Simulation summary

CdCl$_{2}$ (cadmium chloride), V$_{\mathrm{Cl}}^{0}$ in a sheet, 36-atom simulation cell, biaxially strained in-plane by +0.8% by PBE+D4 (remark: doubtful) -> electron affinity (EA) 4.76 eV
TiSiO$_{4}$ (titanium orthosilicate) (Cmmm), (010)-oriented surface, 9.4 Å slab by PBE+U -> electron affinity (EA) 6.05 eV
NbVO$_{5}$ (100) (Pmn2$_{1}$), 5.6 Å slab by LAK -> electron affinity (EA) 5.05 eV
InGa$_{2}$As$_{3}$ (100) (Imm2), 8.1 Å slab by DFT-PBE (remark: doubtful: the cell isn't fully relaxed) -> electron affinity (EA) 3.82 eV
ordered Sn$_{0.25}$Ge$_{0.75}$I$_{2}$ (R$\bar{3}$m), 2D form, 1 ML by PBE0@PBE -> electron affinity (EA) 3.22 eV
MgZn5O6 (P31m), (10-10) surface, 14.8 Å film by PBE+D3(BJ) -> electron affinity (EA) 4.95 eV
Sn4PbS3Te2 (R3m), (11-20) surface, 4.3 Å film by PW91 -> electron affinity (EA) 3.38 eV
ordered Cd$_{0.5}$Zn$_{0.5}$O (100) (Pmn2$_{1}$), 10.2 Å slab by PBEsol+D3(BJ) -> electron affinity (EA) 4.84 eV
GaAl$_{2}$As$_{3}$ (100) (I$\bar{4}$m2), 4.0 Å slab by DFT-PBEsol -> electron affinity (EA) 3.79 eV
SnSb$_{2}$S$_{2}$Te$_{2}$ (R3m), 2D form, 1 ML by rev-vdW-DF2 (remark: doubtful) -> electron affinity (EA) 4.92 eV
SrFCl (11$\bar{2}$0) (P6$_{3}$/mmc), 8.2 Å slab by PBE+D3 -> electron affinity (EA) 1.45 eV
P, Sb substituting for P in a sheet, 12.5% Sb by DFT (LDA) (remark: doubtful) -> electron affinity (EA) 4.63 eV
rock salt lead selenide (110), 8.8 Å slab by rSCAN -> electron affinity (EA) 3.55 eV [lab value: PbSe (Fm-3m): electron affinity = 4.2 eV]
delta-GaSe (P63mc), sheet, 3 layers by PBE+D3(BJ) -> electron affinity (EA) 4.05 eV [lab value: GaSe (phase not stated): electron affinity = 3.35 eV]
alpha-lead dioxide (100) (Pbcn), 7.6 Å slab by DFT-PBE -> electron affinity (EA) 7.09 eV
monoclinic sodium hydroxide (010), 8.4 Å slab by HSE06@PBE -> electron affinity (EA) 1.34 eV
GaAsP$_{2}$Se$_{6}$ (R3), 2D form, 4 ML by PBE+rVV10L (remark: doubtful) -> electron affinity (EA) 4.43 eV
Ga$_{6}$Te$_{2}$Se$_{3}$S, 2D form by DFT-PBEsol -> electron affinity (EA) 4.11 eV
Ca$_{2}$SnO$_{4}$ (calcium orthostannate) (Pbam), (010)-oriented surface, 9.7 Å slab by DFT (LDA) -> electron affinity (EA) 2.65 eV
VF$_{4}$ (vanadium tetrafluoride), O$_{\mathrm{F}}$ (1-fold site) in a sheet, 12.5% O-doped by DFT-r2SCAN -> electron affinity (EA) 7.44 eV
cubic boron arsenide (110), 6.8 Å slab by LAK -> electron affinity (EA) 4.65 eV
PtZnO$_{2}$ (P4/nmm), 2D form, 1 ML by LAK -> electron affinity (EA) 4.67 eV
SnZnSeTe (11$\bar{2}$0) (R3m), 6.1 Å slab by DFT-PBE -> electron affinity (EA) 4.16 eV
ordered Si$_{0.5}$Ge$_{0.5}$ (11$\bar{2}$0) (P3m1), film thickness: 4.0 Å, termination: H by HSE06@PBE -> electron affinity (EA) 2.69 eV
Pb$_{3}$Se$_{2}$Te (110) (I4/mmm), 9.3 Å slab by PBE0@PBE -> electron affinity (EA) 3.28 eV
ZnTe (zinc telluride), (10$\bar{1}$0) surface slab, ~7 Å thick, outermost Te replaced by Se by DFT-PBE -> electron affinity (EA) 3.76 eV
Sn$_{2}$PbSeTe$_{2}$ (11$\bar{2}$0) (P3m1), 6.6 Å slab by DFT-PBEsol -> electron affinity (EA) 4.10 eV
tetragonal barium metaplumbate (100) (I4/mcm), 9.0 Å slab by PBE+D3 -> electron affinity (EA) 5.68 eV
Na$_{2}$HCl (11$\bar{2}$0) (R$\bar{3}$m), 3.7 Å slab by DFT-PBE -> electron affinity (EA) 1.40 eV
HAlO2 (Cmc21), sheet, 2 layers by PBE+D3 -> electron affinity (EA) 0.95 eV
CaMg$_{2}$Sb$_{2}$ (10$\bar{1}$1) (P$\bar{3}$m1), 14.2 Å slab by DFT-PBE -> electron affinity (EA) 3.90 eV
CdHgZnTe3 (Imm2), (100) surface, 4.5 Å film by DFT-PBEsol -> electron affinity (EA) 3.52 eV